When ThAs in Fm-3m is calculated with r²SCAN+rVV10, the volume-specific absorption cross-section σ_abs/V of a small sphere in H₂O (400–700 nm) is 11 μm²/μm³ and the volume-specific absorption cross-section σ_abs/V of a small sphere in H₂O (700–1350 nm) is 20 μm²/μm³.
When BrCsCuF2 in Cmcm is calculated with r²SCAN, the convex hull distance ΔE_hull is 53 meV/atom, the E_coh is 3.42 eV atom⁻¹ and the volumetric mass density is 4.81 g/cm3.
We ran r²SCAN on Pt9In2Bi in P4/mmm and found that its bulk resistivity times mean free path along the axis where the product is largest is 28.4 ×10⁻¹⁶ Ω m².
When Ge2In3La3Ru in P-62m is calculated with r²SCAN, the Ru quadrupolar coupling magnitude is 9.10 MHz, the highest nuclear quadrupole resonance frequency of ruthenium is 2.73 MHz, the In-site V_zz is -17.6 ×10²¹ V/m², the quadrupole asymmetry parameter for indium is 0.22, the In quadrupolar coupling magnitude is 328 MHz and the highest nuclear quadrupole resonance frequency of indium is 54.5 MHz.